tetragonal Ba4As2O(001) on top of SiO2(100) (I-42d), coincidence cell 2; r2SCAN+rVV10 with HSE06 band edges; valence-band offset (Ba4As2O minus SiO2) 5.58 eV; conduction-band offset (Ba4As2O minus SiO2) -1.11 eV
trigonal TiSe2(0001) grown on cubic Fe(111); r2SCAN+rVV10; work of separation W_sep 1.74 J/m2; minimum distance across the interface d_min 2.27 Å; contact potential difference Φ(TiSe2) − Φ(Fe) 1.64 eV
monoclinic MoO2(10-1) on top of rhombohedral MgPdF6(01-12); r2SCAN+rVV10 with HSE06 band edges (remark: this method failed a lab check: a barrier's change between two metals on one substrate); Ec − EF at the interface 1.22 eV; EF − Ev at the interface 3.02 eV
sulvanite-type Cu3TaTe4(110) on top of hexagonal WS2(0001); r2SCAN+rVV10 with HSE06 band edges; valence-band offset (Cu3TaTe4 minus WS2) 0.857 eV; conduction-band offset (Cu3TaTe4 minus WS2) 0.986 eV
cubic ThN(111) on top of rhombohedral Sr2NBr(0001), coincidence cell 3; r2SCAN+rVV10 with HSE06 band edges (remark: this method failed a lab check: a barrier's change between two metals on one substrate); Ec − EF at the interface 0.903 eV; EF − Ev at the interface 1.98 eV
V3Bi/HfO2 interface; DFT (r2SCAN) (remark: a learned potential made the glass; this method failed a lab check: effective work function on HfO₂); effective workfunction Φ_eff 3.91 eV
rhombohedral AgInO2(11-20) on top of trigonal HfS2(0001); r2SCAN+rVV10 with HSE06 band edges; valence-band offset (AgInO2 minus HfS2) 0.769 eV; conduction-band offset (AgInO2 minus HfS2) 0.540 eV
CuPd(110)/ZrSiO4(100) interface; r2SCAN+rVV10 (remark: this method failed a lab check: a work of adhesion's change between two substrates); work of separation W_sep 1.01 J/m2; interfacial work of adhesion (bounded above by 2γ of the metal) 1.01 J/m2; contact angle θ 119 °
F-43m ScNiSb(110) on F-43m InAs(110); r2SCAN+rVV10 with HSE06 band edges; valence-band offset (ScNiSb minus InAs) 0.885 eV; conduction-band offset (ScNiSb minus InAs) 0.954 eV
tetragonal KInTe2(110) on top of trigonal TiS2(0001); r2SCAN+rVV10 with HSE06 band edges; valence-band offset (KInTe2 minus TiS2) 0.168 eV; conduction-band offset (KInTe2 minus TiS2) 1.16 eV
trigonal Pr2O2Se(0001) grown on cubic Ge(111); r2SCAN+rVV10; work of separation W_sep 0.675 J/m2; minimum distance across the interface d_min 3.29 Å; interface dipole -0.229 eV
YAs/GaAs(110) contact; r2SCAN with HSE06 band edges (remark: this method failed a lab check: a barrier's change between two contacts on one III–V crystal; this method failed a lab check: a barrier's change between two nitrides or other such compounds on Si or Ge); Ec − EF at the interface 0.825 eV; EF − Ev at the interface 0.401 eV
tetragonal Sr2TiO4(001) grown on cubic BaSnO3(100); r2SCAN+rVV10; work of separation W_sep 1.37 J/m2; minimum distance across the interface d_min 2.02 Å; interface dipole -1.89 eV
fcc Ag(100) on top of cubic RbH(100), coincidence cell 2; r2SCAN+rVV10 with HSE06 band edges (remark: this method failed a lab check: a barrier's change between two metals on one substrate); Ec − EF at the interface 0.749 eV; EF − Ev at the interface 3.15 eV
SiO2(101) (P4_12_12) grown on rhombohedral MgTiO3(0001); r2SCAN+rVV10; work of separation W_sep 0.866 J/m2; minimum distance across the interface d_min 1.89 Å; interface dipole 1.36 eV
rhombohedral GeSb2Te4(0001) grown on perovskite YScO3(110); r2SCAN+rVV10; work of separation W_sep 0.351 J/m2; minimum distance across the interface d_min 3.09 Å; interface dipole 0.364 eV